Calculated properties

## GdCoPb5 (P4/mmm), -1% biaxial strain in the (001) plane
DFT (PBEsol) results
volume per atom: 25.2 Å³/atom